Calculated properties

SiO<sub>2</sub>(101) (α-cristobalite, 4.9 single silanols/nm²), band of the torsion of OH bonded to Mo (one mode per cell) at the reacting site before the step O-MoCl3(OH)* + H2O → O-MoCl2(OH)2* + HCl (earlier: MoCl5 binds at O-H and loses Cl as HCl, then H2O replaces the grafted group's Cl with OH, releasing HCl), 1.6 nm² cell; r2SCAN+rVV10 (remark: such values missed their lab check in r2SCAN+rVV10; less sure, as it couples to atoms that were held); band position (harmonic approximation): 784 cm⁻¹; harmonic frequency with H replaced by D: 572 cm⁻¹